Computed values

LaCoAgSi<sub>2</sub> in F222 was studied in mBEEF (remark: doubtful: it includes the strain energy of another functional's geometry), where its LaAg<sub>2</sub>Si<sub>2</sub>–LaCo<sub>2</sub>Si<sub>2</sub> mixing energy (I4/mmm endmembers as reference) equals 54.07 meV atom⁻¹.